| Compound | Symmetry | Theory | Remark | Energy of mixing ΔE_mix (reference states: Sb2Te5 and Sb2Se5, both in space group C2/m) [meV atom⁻¹] |
|---|---|---|---|---|
| Sb2Te2Se3 | C2/m, monoclinic | r²SCAN+D3(BJ) | doubtful: the cell and its end members may not have kept one structure | -1.958 |